According to PBE0-D3(BJ)//ωB97X-D3(BJ), the gas-phase dissociative electron attachment e⁻ + Ir(thd)(CO) → Ir(CO) + thd⁻ (thd: 2,2,6,6-tetramethyl-3,5-heptanedionato) (remark: not checked against measurements) has a thermochemical onset at 0 K of 0.93 eV.

At the PBE0-D3(BJ)//ωB97X-D3(BJ) level, ion-pair production in the gas phase (e + W(CO)4(PH3) → CO⁺ + W(CO)3(PH3)⁻ + e) (remark: not checked against measurements) shows a thermochemical onset at 0 K of 14.49 eV.